amorphous SiO2 with 1.4 × 10¹⁴ free OH groups/cm², etch step (*O)SiF3 + HCl(g) → *OH + SiClF3(g) (HCl breaking the last Si-O back bond; once the site has reacted with 2 HF), reacting Si initially has nearest neighbors F at 1.56, 1.57 and 1.58 Å and O at 1.59 Å and loses its bond to the one at 1.59 Å, 1.45 nm² cell by RPBE//r2SCAN+rVV10 (remark: not checked against measurements; one patch of a glass that a learned potential made; one site of one small amorphous model; the surface is metastable, as it has a lower form) => ΔE_ads prior to reaction (< 0 when bound) 0.05 eV, net energy change from isolated reactants to isolated products 0.23 eV, reaction energy ΔE at the most favourable site found (isolated reactants to isolated products) 0.01 eV, reaction energy from separated reactants to adsorbed products 0.42 eV, desorption energy of the gas-phase product -0.19 eV
one adsorbed Cr atom on an Os(0001) substrate by transition-state theory on RPBE with r2SCAN+rVV10's prefactor (remark: the same calculation in r2SCAN+rVV10 missed its lab check on barriers; functionals disagree on its spin) => rate constant k_hop(25 °C) per path, easiest direction 1.8e+08 s⁻¹, rate constant k_hop(100 °C) per path, easiest direction 1.3e+09 s⁻¹, rate constant k_hop(250 °C) per path, easiest direction 1.1e+10 s⁻¹, rate constant k_hop(400 °C) per path, easiest direction 3.9e+10 s⁻¹
aqueous cleavage of the Si-Si bond of Si(NH2)3-SiH3 (a cluster model of silicon-rich nitride) by water, 3 additional explicit water molecules, pure water, associative mechanism by DLPNO-CCSD(T)/CBS//B3LYP-D4 plus ωB97M-V/SMD solvation (remark: this method missed its lab check) => Gibbs energy of activation at 25 °C taken as the largest increase from the reactants or any preceding minimum 81.9 kJ/mol, log10 k (Eyring, per bond, k in s⁻¹, 25 °C, pure water) -1.6
Pd_Ti defect 2.2 Å below the Ti(0001) surface by r2SCAN+rVV10 on rescaled rev-vdW-DF2 geometries (remark: the same calculation in rev-vdW-DF2 missed its lab check on pure metals; magnetic, but relaxed without spin) => formation energy of substitutional Pd on the Ti site (referenced to the elemental solids) -0.58 eV, energy change on moving the impurity to this site from an equivalent site 4.5 Å below the surface 0.31 eV